First-principles data

* bare (110) face of tungsten, reaction Mo(PhEt)2 → C16H19Mo* + H* (by C-H scission; Mo(PhEt)2 = bis(ethylbenzene)molybdenum) at a full inhibitor layer of butanethiol (bound by BuSH → C4H9S* + ½ H2; 6.1 per nm²), less one molecule per cell,, 1.48 nm² of surface per supercell: optB88-vdW//r²SCAN+rVV10 (remark: not checked against measurements; a structure isn't fully relaxed; an unconfirmed saddle; the reference layer relaxed to a lower form) saddle-point energy relative to the isolated reactants 1.01 eV, E_TS(inhibited) − E_TS(uninhibited), each at its best site 3.90 eV
* (001)-oriented monoclinic HfO2 with an aminated surface of 3.8 NH2 bridges and 3.8 OH bridges per nm², reaction O-H* + MoF6 → O-MoF5* + HF, 1.06 nm² of surface per supercell: rev-vdW-DF2//r²SCAN+rVV10 (remark: r2SCAN+rVV10 missed its lab check on barriers; a lower path may exist; the slab has a lower form) saddle-point energy relative to the isolated reactants -0.23 eV, highest energy barrier from a minimum lying on the path itself 0.87 eV